r²SCAN with HSE06 band edges run on BiGaTeO6 (P312), Ga vacancy (remark: further charges may be stable) finished: unpaired electrons (charge +1) = 0.00, unpaired electrons (charge 0) = 1, unpaired electrons (charge -2) = 1, unpaired electrons (charge -3) = 0.00
HSE06 run on InP (F-43m), Ti migration by the vacancy mechanism, zinc-blende, on In's site, paired with a vacancy of In, charge -2 finished: migration barrier (in all three dimensions) = 1.58 eV, top of the highest hop in which the guest moves = 1.36 eV
r²SCAN with HSE06 band edges run on orthorhombic silver aluminium oxide, Be atom occupying an Al lattice site (Be(Al)) (remark: further charges may be stable) finished: transition level above valence band (0/-1) = 1.32 eV, transition level below conduction band (0/-1) = 1.06 eV
r²SCAN with HSE06 band edges run on moskvinite KNa2YSi6O15, P atom occupying a Si lattice site (P(Si)), lattice site 8h, frac. coords 0 0.15 0.72, in the growth limit where the defect forms most readily finished: formation energy with Fermi level at valence band top (charge +1) = -2.92 eV, formation energy with Fermi level at valence band top (charge -1) = 7.61 eV